Simulation summary

Compound & Space group & Theory & Calculated band gap [eV] \\
\hline
indium plutonium oxide InPuO4 & Cmmm, #65 & DFT-HSE06 & 2.3 \\